[r2SCAN] Ra3In4O9 (R-3m): E_f = -2.2 eV atom⁻¹
[r²SCAN+rVV10] C5H9LiO2 (P21/c): distance to the convex hull = 51 meV atom⁻¹, energy of cohesion = 4.49 eV atom⁻¹, theoretical density = 1.25 g/cm3